Calculated properties

Calculations on Ag1 Ni1 [Cmmm, orthorhombic] with DFT-PBEsol (remark: doubtful) yield a density of states within about 0.2 eV of the Fermi level of 1.008 states/eV per atom and a spin polarisation near the Fermi level of -39.29 %.

Calculations on Mo1 S4 W1 [R3m, rhombohedral] (-1.2% biaxial strain parallel to (0001)) with PBE+D3(BJ) yield a strain normal to the (0001) plane of 0.618 %.

Calculations on cubic barium titanate [Pm-3m, cubic] (+3.6% [001]/[110] shear strain) with DFT-r2SCAN (remark: doubtful) yield a hole mass (harmonic mean over directions) of 1.268 m_e.

Calculations on Zn2GaAl3O8 [Cm] with DFT-PBE yield a lattice constant a of 17.34 Å, a lattice constant b of 3.119 Å, a lattice constant c of 5.404 Å, a density of 4.678 g/cm³, a mean distance to the nearest neighbour of 1.923 Å and a β of the conventional cell of 95.95 °.